Formula & Symmetry & Case & Theory & Remark & Result \\
\hline
RbH2I3O9 & P1 & - & r2SCAN with HSE06 band edges & - & p-type Fermi-level pinning energy relative to the valence band maximum 1.23 eV; n-type Fermi-level limit below the conduction band edge 2.31 eV \\
monoclinic Hf3O3N2 & No. 8 & V(O) defect, on the 2a site, fractional coordinates 0.91, 0, 0.82 & r2SCAN with HSE06 band edges & - & zero-phonon line (ZPL) for electron capture at q = +2 2.48 eV; Franck–Condon relaxation energy on electron trapping by the +2 charge state 0.99 eV; ⟨ħω⟩ (e⁻ capture, initial q = +2) 46 meV; S (Huang–Rhys, lower bound) for e⁻ capture at q = +2 21.5; classical energy barrier to non-radiative electron capture by the defect in charge state +2 0.56 eV; emission peak energy for radiative electron capture in charge state +2 1.49 eV \\
monoclinic BeSiAsP(010) surface & No. 9 & top layer SiAs, then BeP & r2SCAN meta-GGA & - & surface formation energy 1.09 J/m2 \\
orthorhombic BiAgCa2S4 & No. 42 & V(S) defect, Wyckoff 8d, x = 0.24, y = 0, z = 0.71, optimal growth conditions for forming this defect & r2SCAN with HSE06 band edges & further charges may be stable & charge-state +2 formation energy (EF at the VB maximum) 0.59 eV; charge-state +1 formation energy (EF at the VB maximum) 1.20 eV; charge-state 0 formation energy (EF at the VB maximum) 1.75 eV \\
monoclinic AuPdY2(001) surface & No. 11 & top layer Y, then Pd & r2SCAN meta-GGA & - & isotropic part of the surface stress tensor (positive for tension) 1.2 N/m \\
orthorhombic Ga2MnBa4S6F4(001) surface & No. 64 & top layer a half layer of F, then Ga & r2SCAN meta-GGA & - & surface formation energy 0.53 J/m2 \\
cubic ZnNi2Ge & No. 225 & neutral V(Ni) defect, at the Ni-rich extreme & r2SCAN meta-GGA & - & E_f -0.02 eV \\
rhombohedral CdMgO2 & No. 160 & O(i) defect, in the growth environment that most promotes this defect & r2SCAN with HSE06 band edges & further charges may be stable & charge-state 0 formation energy (EF at the VB maximum) 2.04 eV; charge-state -1 formation energy (EF at the VB maximum) 4.73 eV; charge-state -2 formation energy (EF at the VB maximum) 7.32 eV \\